Calculations on the (0001) Bi2Ge3Te6 surface in R3m (outermost layer Te, subsurface Ge, Te, Bi, Te, Bi, Te, Ge, Te and Ge and, on the other side, outermost layer Te, subsurface Ge, Te and Ge) with r2SCAN+rVV10 yield an average surface energy of 0.16 J m-2, an energy per unit area to cleave the crystal of 19.8 meV/Å² and an isotropic part of the mean tensile surface stress of 0.4 N/m.